Simulation summary

Crystal  Space group  Case  Method  Remark  Defect formation energy [eV]
triclinic In6AlP5Sb2  P1  neutral P_i, 28-atom cell, chemical potentials of the pure elements  SevenNet-0 (machine-learned potential)  -  1.5
rhombohedral BaNiCu2  R3m  neutral Cu_Ni, 32-atom cell, chemical potentials of the pure elements  DFT (PBEsol)  -  0.0
TiRu3Al2  P4/mmm  neutral Al-on-Ti antisite, 24-atom cell, from the pure elements  rMS-RPBEl  doubtful: it includes the strain energy of another functional's geometry  0.2
tetragonal HfPd14Al  P4/mmm  neutral Vac_Pd (site 5 of 5), 32-atom cell, chemical potentials of the pure elements  MS-B86bl  doubtful: it includes the strain energy of another functional's geometry  1.6
orthorhombic LaCu10In  Pmmm  neutral Vac_Cu (site 2 of 5), 24-atom cell, chemical potentials of the pure elements  r2SCAN meta-GGA  -  1.3
orthorhombic Si5C  Cmc21  neutral Vac_Si (site 5 of 5), 60-atom cell, C-rich growth conditions  BEEF-vdW  doubtful: it includes the strain energy of another functional's geometry  1.2
triclinic In7GaSe4S4  P1  neutral Se_i, 32-atom cell, chemical potentials of the pure elements  DFT-LDA  doubtful: it includes the strain energy of another functional's geometry  0.6
trigonal W2SSe3  P3m1  neutral W_i, 48-atom cell, chemical potentials of the pure elements  vdW-DF2  doubtful: it includes the strain energy of another functional's geometry  6.0
tetragonal Sc2CuGa2  P4/mbm  neutral Ga_Sc, 30-atom cell, chemical potentials of the pure elements  DFT (PBEsol)  -  1.4
tetragonal Co3CuAl2  P4mm  neutral Vac_Al (next to 4 Al, 6 Co and 4 Cu), 24-atom cell, chemical potentials of the pure elements  MS0  doubtful: it includes the strain energy of another functional's geometry  2.0
tetragonal Ca8Pt5Au  I-4  neutral Vac_Ca (site 1 of 2), 28-atom cell, chemical potentials of the pure elements  DFT (PBEsol)  -  1.5
rhombohedral Zr3Ru4Ga  R-3m  neutral Ga_Ru (14-fold site), 32-atom cell, chemical potentials of the pure elements  PET-MAD-S 1.6 (machine-learned potential)  -  0.4
BaSr2S3  P-3m1  neutral Ba-on-Sr antisite, 24-atom cell, from the pure elements  DFT (PBEsol)  -  0.2
tetragonal SrMgGaGe2  I-4m2  neutral Vac_Ge, 25-atom cell, chemical potentials of the pure elements  PET-OMat-S (machine-learned potential)  -  0.5
TaNb7N5  Amm2  neutral H interstitial, 26-atom cell, from the pure elements  optPBE-vdW  doubtful: it includes the strain energy of another functional's geometry  -0.1
Mg5IrPt4  P4/mmm  neutral Mg-on-Pt antisite (next to 8 Mg and 6 Pt), 40-atom cell, from the pure elements  mBEEF  doubtful: it includes the strain energy of another functional's geometry  1.5
monoclinic Pt5Cu7  C2/m  neutral Vac_Pt (site 2 of 3), 36-atom cell, Pt-rich growth conditions  MACE-MPA-0 (machine-learned potential)  -  1.4
half-Heusler NbIrGe  -  neutral Vac_Ge, 48-atom cell, chemical potentials of the pure elements  r2SCAN+D3(BJ)  -  5.3
tetragonal Ca2Cu3AlGe4  P-4m2  neutral O_i, 30-atom cell, chemical potentials of the pure elements  r2SCAN meta-GGA  -  -2.3
orthorhombic RaSr3S4  Cmmm  neutral Sr_i, 32-atom cell, chemical potentials of the pure elements  rev-vdW-DF2  doubtful: it includes the strain energy of another functional's geometry  3.7
monoclinic magnesium pyrovanadate  C2/m  neutral Va_O (2-fold site), 33-atom cell, chemical potentials of the pure elements  DFT-LDA  doubtful: it includes the strain energy of another functional's geometry  4.4
cubic Ca2PtAu  Fm-3m  neutral Vac_Pt, 32-atom cell, chemical potentials of the pure elements  r2SCAN+D3(BJ)-ATM  -  1.7
trigonal BaAlP2O8  P-3m1  neutral Vac_O (4-fold site), 36-atom cell, chemical potentials of the pure elements  MACE-MPA-0 (machine-learned potential)  -  0.3
SrPb2O2Cl2  C2/m  neutral Pb vacancy, 28-atom cell, from the pure elements  r2SCAN+rVV10  -  4.7
monoclinic Pt7Ni5  P2/m  neutral Ni_Pt (next to 7 Ni and 5 Pt), 24-atom cell, Pt-rich growth conditions  HSE06 hybrid DFT  doubtful: it includes the strain energy of another functional's geometry  0.6
monoclinic Ti5O  C2/c  neutral Vac_Ti (site 1 of 3), 36-atom cell, Ti-rich growth conditions  r2SCAN meta-GGA  -  2.8
triclinic In3Al3P2Sb4  P1  neutral Vac_Sb (site 3 of 4), 24-atom cell, chemical potentials of the pure elements  HSE06 hybrid DFT  doubtful: it includes the strain energy of another functional's geometry  2.6
TaW3S7Se  Pm  neutral Se-on-W antisite (next to 5 S and 1 Se), 24-atom cell, from the pure elements  PET-MAD-S 1.6 (machine-learned potential)  doubtful: it includes the strain energy of another functional's geometry  5.9
MgMn2SnO6  R3  neutral Mn vacancy (site 1 of 2), 40-atom cell, from the pure elements  DFT (PBEsol)  -  1.8
Pt3TeS4Se  -  neutral Te-on-Se antisite in a sheet, 36-atom cell, from the pure elements  r2SCAN meta-GGA  -  0.3
cubic Ir2AuTe4  Fd-3m  neutral Vac_Ir, 56-atom cell, chemical potentials of the pure elements  r2SCAN+SOC  doubtful: it includes the strain energy of another functional's geometry  2.0
FrBe2BO3F2  R32  neutral O vacancy, 36-atom cell, from the pure elements  BEEF-vdW  doubtful: it includes the strain energy of another functional's geometry  6.9